Simulation summary

* marcasite-type RuAs2: DFT-PBE (remark: doubtful: it includes the strain energy of another functional's geometry) formation energy -0.28 eV/atom
* PtSTe (P3m1), Sb_Te center, 1 of 9 replaced: DFT-PBE substitution energy -0.16 eV
* (010)-oriented MgZnO2 surface (Cm), t_film = 4.9 Å: PBE0@PBE ionization energy 7.47 eV
* L10 TiGa (P4/mmm): AM05 density of states within about 0.2 eV of the Fermi level 0.716 states/eV per atom, mean Fermi velocity 4.174 10⁵ m/s